[rSCAN] Mg5Lu (space group P4/mmm) (remark: doubtful: it includes the strain energy of another functional's geometry): formation energy per atom = -0.02 eV per atom
[PBEsol] AuLi4 (space group I4/m) (remark: without LO-TO splitting): ω_max(Γ) = 414 cm-1
[PBEsol] Ta3Nb2CrC6 (space group P3m1): electronic density of states near the Fermi level (within about 0.4 eV) = 0.400 states/eV per atom, spin polarisation of the electronic states near the Fermi level = 15.48 %, maximum site-projected spin moment = 1.645 μ_B
[r2SCAN+SOC] orthorhombic RuAl2 (space group Pnma): formation energy per atom = -0.67 eV per atom